A substitutional titanium atom in Rh (rhodium) (Fm3̄m) was studied in optB86b-vdW on r2SCAN geometries (remark: not checked against measurements), where its solution energy (against bulk Ti) equals -2.45 eV.
One Xe atom in amorphous SiO2 of low density (at one cell's lowest site, centred 3.72 Å from the nearest atom of the undisturbed glass, closest contact Xe to O 3.74 Å) was studied in PBE0-D3(BJ) on r2SCAN+rVV10 geometries (remark: not checked against measurements; the glass is a bond-switching model), where its solution energy (from the free gas, negative if bound) equals -0.40 eV.
The V_Al–P complex in NiAl (nickel monoaluminide) (Pm3̄m) (P coordination: 8 Ni + 6 Al, vacancy E_f included, P ref.: PH₃ with H₂ evolved, Al ref.: pure element) was studied in PBEsol on rescaled r2SCAN geometries (remark: not checked against measurements), where its solution energy (without zero-point energy) equals 0.73 eV and its solution energy (with zero-point energy from r2SCAN) equals 0.54 eV.
The lithium interstitial in ZrN (zirconium nitride) (Fm3̄m) was studied in r²SCAN (remark: not checked against measurements), where its solution energy (against bulk Li) equals 4.10 eV.
Within RPBE on r2SCAN geometries, a substitutional gold impurity at the molybdenum site in MoSi₂ (molybdenum disilicide) (I4/mmm) (rich conditions defined by equilibrium with the elemental solids or by vacancy formation energies falling to zero, other intermetallic or compound phases disregarded) (remark: not checked against measurements; may not be converged with the cell's size) is found to have a solution energy (Mo-rich, Au from bulk Au) of 3.82 eV and a solution energy (Si-rich, Au from bulk Au) of 2.44 eV.
Within r²SCAN, an extra Mo atom in amorphous silicon oxycarbide with 9% C and no H (charge +2, Fermi level at mid-gap, mean over cells' lowest sites) (remark: not checked against measurements; the glass is a bond-switching model) is found to have a solution energy (against bulk Mo) of 5.03 eV and a solution energy (against a free Mo atom) of -0.59 eV.
Within r²SCAN, a substitutional titanium impurity at the aluminum site in Al₃Sc (scandium trialuminide) (Pm3̄m) (rich conditions defined by equilibrium with the elemental solids or by vacancy formation energies falling to zero, other intermetallic or compound phases disregarded) (remark: not checked against measurements) is found to have a solution energy (Al-rich, Ti from bulk Ti) of 0.56 eV and a solution energy (Sc-rich, Ti from bulk Ti) of -0.09 eV.
Within r²SCAN, a substitutional magnesium impurity at the titanium site in TiC (titanium carbide) (Fm3̄m) (remark: not checked against measurements) is found to have a solution energy (against bulk Mg and bulk Ti) of 4.67 eV.
Within r2SCAN+rVV10 on rescaled r2SCAN geometries, the V_Al–B complex in TiAl (titanium aluminide) (P4/mmm) (B coordination: 8 Ti + 4 Al, vacancy E_f included, B ref.: B₂H₆ with H₂ evolved, Al ref.: pure element) (remark: not checked against measurements; run without spin, though r2SCAN would give the crystal moments) is found to have a solution energy (without zero-point energy) of 1.79 eV and a solution energy (with zero-point energy from r2SCAN) of 1.38 eV.
Within PBEsol on r2SCAN geometries, an extra Na atom in amorphous Y2Si2O7 (charge +1, Fermi level at mid-gap, mean over cells' lowest sites) (remark: not checked against measurements; a learned potential made the glass; the glass settled further in some cells) is found to have a solution energy (against bulk Na) of -1.83 eV and a solution energy (against a free Na atom) of -2.98 eV.
Within PBE0-D3(BJ) on r2SCAN+rVV10 geometries, one H2 molecule in amorphous Si₃₆F₈O₆₈ representing fluorosilicate glass (SiOF) with 7 at.% F (site of lowest insertion energy in one supercell, nearest atom of the unperturbed glass 3.13 Å from its center, tightest contact H–O 2.97 Å) (remark: not checked against measurements; the glass is a bond-switching model) is found to have a solution energy (from the free gas, negative if bound) of -0.14 eV.
Within r2SCAN+rVV10 on rescaled r2SCAN geometries, O trapped at a vacancy of Al in IrAl (Pm-3m) (O next to 4 Al and 1 Ir, one Ir atom moved from its own site to a site of Al, including the vacancy's formation, O taken from H2O with release of H2, removed Al referred to the pure element) (remark: not checked against measurements; the real crystal is probably full of vacancies, unlike this ideal one) is found to have a solution energy (without zero-point energy) of 4.38 eV and a solution energy (with zero-point energy from r2SCAN) of 4.15 eV.